[DFT (PBEsol)] F on O's site in a stack of amorphous HfO2 between TiN(001) electrodes, 2.0 Å from the outermost atomic plane of the electrode at interface 1, coordinated by 2 Hf and 1 Ti, 8.6×10¹³ cm⁻² (remark: one site in one model; not checked against measurements): formation energy at the electrode's Fermi level (against F2 molecules and O2 molecules) = 0.50 eV